Simulation summary

interfacial N dangling bond backed by three Ga, with H added, in HfO2/GaN(0001), 1.3 Å from the HfO2/N-face GaN(000-1) interface (interface 2), on the GaN side by HISS (remark: one site in one model; a lower structure may be missing; not checked against measurements) → E_pass (vs. H2 molecules, EF at GaN midgap, exothermic if negative) -1.98 eV
H-terminated Si(110) (one H per surface Si atom), etch step (*Si)(*SiH)2Si(NH2) + HF(g) → (*Si)(*SiH)SiF(NH2) + *SiH2 (HF breaking the Si-Si chain bond), cell area 1.25 nm² by r2SCAN+rVV10 → equilibrium length of the product's new Si-F bond 1.63 Å, equilibrium length of the product's new Si-H bond 1.50 Å
low-density amorphous InGaZnO4 (5.53 g/cm³), Ga atom (bonded to 4 O; to 5 O without the defect; 2.44 Å from the defect) at an O vacancy with one H 4.3 Å away (charge +1; as H on metal; the missing O was bonded to 3 Ga and 1 Zn; the metals nearest to the vacant site are Ga at 2.1 Å, Zn at 2.2 Å, Ga at 2.4 Å, Ga at 2.5 Å and Ga at 3.1 Å) by r2SCAN (remark: not checked against measurements; a learned potential made the glass; the structure isn't a minimum in HSE06; without the cell's charged background, about 0.2 eV higher per unit of positive charge; with the core hole its sign may differ) → initial-state Ga 1s core-level binding energy shift relative to the Ga average in the defect-free film 0.00 eV, Ga 1s binding energy shift in the initial-state approximation, relative to the same atom without the defect 0.46 eV
gaseous Zr(NEtMe)4, name: tetrakis(ethylmethylamido)zirconium (TEMAZ) by G0W0@ωB97X-D3(BJ)//ωB97X-D3(BJ) (remark: not checked against measurements) → binding energy of occupied level 1, counted from the highest, with levels of like energy grouped 7.6 eV, binding energy of occupied level 2, counted from the highest, with levels of like energy grouped 8.2 eV, binding energy of occupied level 3, counted from the highest, with levels of like energy grouped 10.5 eV, binding energy of occupied level 4, counted from the highest, with levels of like energy grouped 10.8 eV, binding energy of occupied level 5, counted from the highest, with levels of like energy grouped 12.2 eV, binding energy of occupied level 6, counted from the highest, with levels of like energy grouped 12.2 eV
vapor-phase conversion of W(CH3)6 and GeH4 into WH(CH3)5 and GeH3CH3 by exchange of ligands by PBE0-D3(BJ)//ωB97X-D3(BJ) (remark: not checked against measurements) → ΔH‡(298 K) relative to separated reactants on the singlet surface 76.7 kJ mol⁻¹
amorphous gallium zinc oxide with an atomic Ga:Zn ratio of 2:1, O atom (bonded to 2 Ga and 1 Zn; 2.62 Å from the defect) at interstitial H (charge -1; as H on metal; nearest metals Zn at 1.7 Å, Ga at 1.7 Å, Ga at 3.2 Å, Ga at 3.3 Å and Ga at 3.4 Å) by HSE06 on r2SCAN geometries (remark: such values missed their lab check; a learned potential made the glass; usually not the lowest form at this charge; includes a lasting rearrangement of the glass) → C_Q(¹⁷O) 5.70 MHz
4H-CSi, As_Si-F_i, 4H phase, q = 0, Si lattice site with 4 Si–C distances of 1.88–1.89 Å by r2SCAN → atoms-in-molecules (AIM) charge of one carbon atom 3.0 Å from the defect's center -2.27 e, atoms-in-molecules (AIM) charge of one silicon atom 3.1 Å from the defect's center 2.75 e, average Bader charge of 2 C atoms 3.3 Å from the defect center -2.70 e, atoms-in-molecules (AIM) charge of one silicon atom 4.0 Å from the defect's center 2.74 e, atoms-in-molecules (AIM) charge of one silicon atom 4.6 Å from the defect's center 2.75 e
hydroxylated MgO(111), with 13.1 bridging OH per nm², after replacing 9.8 OH per nm² by Br, 0.92 nm² cell by RPBE//r2SCAN+rVV10 (remark: a rebuilt layer, which a real surface needn't reach) → ΔE_vac vs. the unmodified surface (referenced to the potential deep in the slab) 4.16 eV